Simulation summary

| Crystal | System | Theory | Remark | N_s↑ − N_s↓ in the atom's PAW sphere [electrons] |
|---|---|---|---|---|
| amorphous InGaZnO4 of low density (5.53 g/cm³) | H atom (neighbours Zn at 1.75 Å (which has 3 O), Zn at 1.82 Å (3 O); nearest O at 2.48 and 2.60 Å) at interstitial H (charge 0; as H on metal; nearest metals Zn at 1.7 Å, Zn at 1.8 Å, Ga at 3.1 Å, Zn at 3.4 Å and Ga at 3.6 Å) | HSE06 on r2SCAN geometries | a learned potential made the glass; the structure isn't a minimum in HSE06; this form is never the stable one in HSE06 | 0.178 |